DFT results

Task: estimate the ωB97M-V//r2SCAN+rVV10 result for the reaction [C6H6O3P]* + HfCl4 → Cl* + [C6H6O3P]HfCl3* at a full inhibitor layer of phenylphosphonic acid (bound by PhPO3H2 + OH* → PC6H5O3* + H* + H2O; 3.3 per nm²) on amorphous HfO₂ with 6.7 OH per 100 Å² of surface (1.19 nm² supercell) (remark: not checked against measurements; one patch of a glass that a learned potential made; the top may be a constrained point on the way into the layer; the top of the way in, as none of the reaction's own was located).
Answer: TS energy relative to separated reactants -0.60 eV

Task: estimate the transition-state theory on r2SCAN+rVV10 result for the reaction Ru(EtCp)(dmpd) → C14H19Ru* + H* (by C-H scission; Ru(EtCp)(dmpd) = (2,4-dimethylpentadienyl)(ethylcyclopentadienyl)ruthenium) at a full inhibitor layer of butanethiol (bound by BuSH → C4H9S* + ½ H2; 6.1 per nm²), less one molecule per cell, on clean Cu(111) (A = 1.48 nm², P = 10 Pa) (remark: not checked against measurements; a product has no bond to the surface, and might desorb; an unconfirmed saddle; with estimated vibrations).
Answer: log10 of the net turnover frequency in s⁻¹ at 150 °C, neglecting competing reactions -31.0, log10 of the net turnover frequency in s⁻¹ at 250 °C, neglecting competing reactions -25.3 and log10 of the net turnover frequency in s⁻¹ at 350 °C, neglecting competing reactions -21.3